DFT results

At the PBE0-D3(BJ)//ωB97X-D3(BJ) level, dissociative electron attachment to gas-phase IrO(OH) yielding Ir(OH)⁻ + O (remark: not checked against measurements; a ground state's spin is unsure) shows a thermochemical threshold energy at 0 K of 4.43 eV.

At the PBE0-D3(BJ)//ωB97X-D3(BJ) level, the gas-phase electron-impact dissociative ionization e + SnH2(NH3) → SnH(NH3)⁺ + H + 2e (remark: not checked against measurements) shows a thermochemical threshold energy at 0 K of 8.79 eV.

According to ωB97M-V//ωB97X-D3(BJ), the gas-phase ion-pair formation e⁻ + Al(hfac) → Al⁺ + hfac⁻ + e⁻ (hfac: hexafluoroacetylacetonato) (remark: not checked against measurements) has a thermochemical threshold energy at 0 K of 7.00 eV.

According to r²SCAN-D4//ωB97X-D3(BJ), the gas-phase reaction of Co(NH2) with a free electron to produce Co and the NH2⁻ anion (remark: not checked against measurements) has a thermochemical threshold energy at 0 K of 2.24 eV.

According to ωB97M-V//ωB97X-D3(BJ), the gas-phase dissociative ionization e⁻ + n-C3F7OCH3 → n-C3F7⁺ + OCH3 + 2 e⁻ (parent molecule: heptafluoropropyl methyl ether) has a thermochemical threshold energy at 0 K of 13.29 eV.

At the r²SCAN-D4//ωB97X-D3(BJ) level, the gas-phase ion-pair formation e⁻ + RhCp(C2H4) → RhCp⁻ + C2H4⁺ + e⁻ (remark: not checked against measurements) shows a thermochemical threshold energy at 0 K of 11.45 eV.

At the CCSD(T)//ωB97X-D3(BJ) level, electron-impact dissociative attachment of RhOF gas forming RhO and F⁻ (remark: not checked against measurements; some of this molecule's thresholds have a large triples correction) shows a thermochemical threshold energy at 0 K of 0.79 eV.

At the CCSD(T)//ωB97X-D3(BJ) level, the formation of the InF⁺/NH2⁻ ion pair in electron collisions with free InF(NH2) molecules (remark: not checked against measurements) shows a thermochemical threshold energy at 0 K of 10.13 eV.

At the CCSD(T)//ωB97X-D3(BJ) level, the ionizing collision of an electron with a free FeOCl molecule producing FeO + Cl⁺ + 2e (remark: not checked against measurements; some of this molecule's thresholds have a large triples correction; a ground state's spin is unsure) shows a thermochemical threshold energy at 0 K of 17.09 eV.

At the CCSD(T)//ωB97X-D3(BJ) level, the gas-phase dissociative electron attachment e⁻ + CH2=CMeCOOMe → CH3OC(O)CCH2 + CH3⁻ (parent molecule: methyl methacrylate) (remark: not checked against measurements) shows a thermochemical threshold energy at 0 K of 4.34 eV.

According to ωB97M-V//ωB97X-D3(BJ), the gas-phase dissociative electron attachment e⁻ + GaHI → GaI + H⁻ (remark: not checked against measurements) has a thermochemical threshold energy at 0 K of 0.26 eV.

According to CCSD(T)//ωB97X-D3(BJ), the gas-phase dissociative ionization e⁻ + CF3CF=CHF → CF3CFCH⁺ (rearranged) + F + 2 e⁻ (parent molecule: (Z)-1,2,3,3,3-pentafluoropropene) has a thermochemical threshold energy at 0 K of 13.15 eV.